Calculated properties

r2SCAN run on LaIrIn2(010) surface (No. 63), 10.2-Å-thick slab finished: average distance from each atom to its closest neighbor = 2.856 angstrom, separation of the film's two opposite outermost atomic planes = 8.550 angstrom, minimum atomic pair distance r_min = 2.770 angstrom
PET-OMat-S (machine-learned potential) run on Sc5Co (No. 12) finished: average volume per atom = 21.6 Å^3/atom
PBEsol run on Mg3IrCu(010) surface (No. 63), 16.4-Å-thick slab finished: DOS within ~0.2 eV of EF = 0.384 states/eV per atom
r2SCAN+rVV10 run on NbWS4 (No. 8), 2D sheet, 2-layer finished: DOS within ~0.2 eV of EF = 0.409 states/eV per atom
AM05 run on MgScPd6 (P4/mmm), neutral Sc-on-Mg antisite, 32-atom cell finished: DOS within ~0.4 eV of EF = 0.801 states/eV per atom
PBEsol run on ScPd6Ga2(110) surface (No. 12), 7.7-Å-thick slab finished: DOS within ~0.2 eV of EF = 0.525 states/eV per atom
PET-OMat-S (machine-learned potential) run on BaAgAuSnSe4 (No. 5), neutral missing Ag atom, pure-element reservoirs, 32-atom supercell finished: formation energy = 0.42 eV
PBEsol+DMFT run on TaNb2VN4 (No. 187), W incorporated on the vanadium sublattice, 1 out of 4 finished: max. long-lived d moment (PM state) = 0.087 μB, largest equal-time local magnetic moment of any d shell = 1.686 μB
r2SCAN run on Ti6MoCo5(010) surface (No. 65), 6.3-Å-thick slab finished: calculated band-gap energy = 0.00 eV
BLYP run on W3Si4 (No. 139) (remark: doubtful: it includes the strain energy of another functional's geometry) finished: ΔHf = 0.06 eV atom⁻¹
r2SCAN run on MoSi2-type OsAl2(001) surface, 4.1-Å-thick slab finished: average distance from each atom to its closest neighbor = 2.596 angstrom, separation of the film's two opposite outermost atomic planes = 2.653 angstrom, minimum atomic pair distance r_min = 2.596 angstrom
HSE06 run on Ba2HgO2Br2 (C2/m), (010) surface, 8.5 Å film finished: average distance from each atom to its closest neighbor = 2.493 angstrom, separation of the film's two opposite outermost atomic planes = 6.415 angstrom, minimum atomic pair distance r_min = 1.965 angstrom